Computed values

We ran DFT-r2SCAN on La4Au2O (I4/mmm) and found that its volume is 27.1 Å³/atom. We ran r2SCAN+U fit to orders, Monte Carlo on Mg3NiO4 (Pm-3m) (transition: Néel) and found that its Néel temperature by the fit to orders is 347 K. We ran DFT-r2SCAN on Ti$_{2}$NbPd(110) surface (Fm$\bar{3}$m) and found that its surface energy is 2.02 J/m2. When ordered PbSe$_{0.5}$S$_{0.5}$ (R$\bar{3}$m) is calculated with r2SCAN+rVV10, the density is 7.91 g/cm³, the energy above competing phases is 4 meV/atom and the cohesive energy is 3.66 eV/atom.